Computed values

formula	symmetry	method	result
MnZrP	Pnma	DFT-PBE	volume per atom 14.6 A^3/atom
Ca2La2Sn3	I213	DFT (r2SCAN)	calculated Eg 0.00 eV
Co3KO4	Pmn21	r2SCAN+U	largest site-resolved magnetic moment 2.76 Bohr magnetons; spontaneous magnetization 0.22 T; energy advantage of parallel spin alignment over the best alternative arrangement -87.7 meV per magnetic atom
KBH3	R-3m	hybrid DFT (HSE06)	calculated smallest valence-to-conduction band separation at the same k-point 5.55 eV